crystal & symmetry & system & method & result & experiment \\
\hline
Ir$_{4}$Se$_{3}$SF$_{4}$ & R3m & - & PET-MAD-S 1.6+D3(BJ) (machine-learned potential) & elastic stiffness constant C$_{44}$ 15.39 GPa; maximum phonon frequency at Γ (simulation cell) 401.4 cm-1; ΔE$_{mix}$ vs. R3m IrSF and R3m IrSeF -1.470 meV/atom; polycrystalline Poisson's ratio ν (Hill average) 0.279 & - \\
CsO$_{2}$Cl & Cmcm & - & HISS+SOC & calculated band gap E$_{g}$ 5.1 eV & - \\
GaTeH & P-1 & - & r2SCAN+rVV10 & lowest optical-branch frequency at the BZ center (negative for an imaginary mode) 43.31 cm-1 & - \\
MgLa2Y & P4mm & - & r2SCAN meta-GGA & ρλ figure of merit for basal-plane transport 15.32 10⁻¹⁶ Ω m²; ρ × λ parallel to the c axis 15.75 10⁻¹⁶ Ω m² & - \\
Ga$_{3}$AlAsSb$_{3}$ & Pmm2 & - & rSCAN & hole conductivity effective mass (directional harmonic mean) 0.109 m_e & - \\
MgYPdAu & F-43m & - & DFT-LDA & elastic stiffness constant C$_{44}$ 19.46 GPa; polycrystalline Poisson's ratio ν (Hill average) 0.409; longitudinal sound velocity v$_{l}$ (polycrystalline) 3.804 km/s; transverse sound velocity v$_{t}$ of the polycrystalline aggregate 1.491 km/s; Debye temperature derived from elastic moduli 189.9 K & - \\
Ni$_{2}$Al$_{3}$ & P6$_{3}$/mmc & - & r2SCAN meta-GGA & crystallographic density D$_{x}$ 4.537 g/cm^3; mean nearest-neighbour (NN) spacing 2.384 Å; length of lattice vector a 3.914 Å; cell parameter along the c axis 10.95 Å; mean radius of the first coordination shell around the aluminum site 2.558 Å & Ni2Al3 (P-3m1): density 4.9 g/cm³ \\
Li$_{3}$Y$_{6}$Al$_{2}$In & Immm & - & vdW-DF2 & density of states within about 0.4 eV of the Fermi energy 0.840 states/eV per atom & - \\
ZnO & F-43m & +1.12% shear strain between [001] and [110] & HSE06 hybrid DFT & calculated minimum direct band gap 2.208 eV & unstrained ZnO (zinc blende, F-43m): band gap 3.27 eV \\
Cu$_{2}$ZnSnSe$_{3}$S & Cm & - & r2SCAN0 & calculated minimum direct band gap 1.745 eV & Cu2ZnSn(S0.25Se0.75)4 (alloy, kesterite, I-4): optical gap 1.1 eV (film, solar cell absorber, S/(S+Se) ratio by EDS, external quantum efficiency) \\
BiSbTe$_{3}$ & P2$_{1}$/m & - & HSE06 hybrid DFT & calculated minimum direct band gap 0.912 eV & - \\
GeSi$_{3}$ & Pmma & under uniaxial strain of +2% in the [100] direction, other dimensions fixed & DFT-LDA & calculated band gap E$_{g}$ 0.2 eV & - \\